Computed values

Formula & System & Method & Remark & O 1s BE shift (initial state only) vs. mean O BE of the defect-free film [eV] & ΔE_B(O 1s, initial state) with respect to the same site in the defect-free cell [eV] \\
\hline
amorphous gallium zinc oxide with an atomic Ga:Zn ratio of 1:1 & O atom (bonded to 2 Ga and 2 Zn; to 2 Ga and 1 Zn without the defect; 3.88 Å from the defect) at interstitial H (charge -1; as H on metal; nearest metals Zn at 1.7 Å, Zn at 1.7 Å, Zn at 3.2 Å, Ga at 3.3 Å and Ga at 3.3 Å) & r2SCAN & not checked against measurements; a learned potential made the glass; usually not the lowest form at this charge; without the cell's charged background, about 0.2 eV higher per unit of positive charge; with the core hole its sign may differ & -0.23 & 0.09 \\
amorphous gallium zinc oxide with an atomic Ga:Zn ratio of 5:1 & O atom (bonded to 1 Ga and 2 Zn; 2.08 Å from the defect) at interstitial H (charge +1; as a hydroxyl; nearest metals Ga at 2.4 Å, Zn at 2.6 Å, Ga at 2.6 Å, Zn at 3.1 Å and Ga at 3.1 Å) & r2SCAN & not checked against measurements; a learned potential made the glass; includes a lasting rearrangement of the glass; without the cell's charged background, about 0.2 eV higher per unit of positive charge; with the core hole its sign may differ & -0.06 & 0.39 \\
amorphous mixed oxide of indium, gallium and zinc in the atomic proportions 5:1:6 & O atom (bonded to 2 In and 2 Zn; 3.27 Å from the defect) at an O vacancy holding two H (charge +2; as one H on metal and a hydroxyl; the missing O was bonded to 4 Zn; nearest metals Zn at 1.9 Å, Zn at 1.9 Å, Zn at 2.0 Å, Zn at 2.0 Å and Ga at 3.6 Å) & r2SCAN & not checked against measurements; a learned potential made the glass; without the cell's charged background, about 0.2 eV higher per unit of positive charge; with the core hole its sign may differ & -0.12 & 0.00 \\
amorphous Ga2O3 & O atom (bonded to 3 Ga; 2.83 Å from the defect) at an O vacancy with one H 3.0 Å away (charge -1; as H on metal; the missing O was bonded to 3 Ga; the metals nearest to the vacant site are Ga at 1.5 Å, Ga at 1.8 Å, Ga at 2.3 Å, Ga at 3.2 Å and Ga at 3.5 Å) & r2SCAN & not checked against measurements; a learned potential made the glass; metals trap two of the electrons; without the cell's charged background, about 0.2 eV higher per unit of positive charge; with the core hole its sign may differ & -0.28 & -0.14 \\
amorphous indium gallium oxide with an atomic In:Ga ratio of 3:1 & O atom (bonded to 4 In; 3.01 Å from the defect) at an O vacancy holding one H (charge -1; as H on metal; the missing O was bonded to 4 In; nearest metals In at 1.7 Å, In at 2.3 Å, In at 2.4 Å, In at 2.7 Å and In at 3.2 Å) & r2SCAN & not checked against measurements; a learned potential made the glass; it may ionize in a larger cell; metals trap two of the electrons, and in HSE06 such forms are almost never as stable as charge +1; without the cell's charged background, about 0.2 eV higher per unit of positive charge; with the core hole its sign may differ & -0.05 & -0.29 \\
amorphous mixed oxide of indium, gallium and zinc in the atomic proportions 1:3:6 & O atom (bonded to 1 Ga and 3 Zn; 3.86 Å from the defect) at interstitial H (charge -1; as H on metal; nearest metals Zn at 1.6 Å, Zn at 1.8 Å, Ga at 2.5 Å, Zn at 3.1 Å and Zn at 3.3 Å) & r2SCAN & not checked against measurements; a learned potential made the glass; usually not the lowest form at this charge; without the cell's charged background, about 0.2 eV higher per unit of positive charge; with the core hole its sign may differ & 0.05 & 0.02 \\
amorphous indium zinc oxide with an atomic In:Zn ratio of 2:1 & O atom (bonded to 3 In and 1 Zn; 2.75 Å from the defect) at an O vacancy holding one H (charge +1; as H on metal; the missing O was bonded to 3 In and 1 Zn; nearest metals In at 2.1 Å, Zn at 2.4 Å, In at 2.6 Å, In at 2.7 Å and In at 3.0 Å) & r2SCAN & not checked against measurements; a learned potential made the glass; includes a lasting rearrangement of the glass; without the cell's charged background, about 0.2 eV higher per unit of positive charge; with the core hole its sign may differ & 0.74 & 0.35 \\
amorphous indium gallium oxide with an atomic In:Ga ratio of 1:1 & O atom (bonded to 1 In and 2 Ga; 2.72 Å from the defect) at an O vacancy holding two H (charge 0; as two H on metals; the missing O was bonded to 2 In and 1 Ga; nearest metals Ga at 1.7 Å, In at 2.2 Å, In at 2.2 Å, In at 3.6 Å and Ga at 3.7 Å) & r2SCAN & not checked against measurements; a learned potential made the glass; with the core hole its sign may differ & -0.27 & -0.22 \\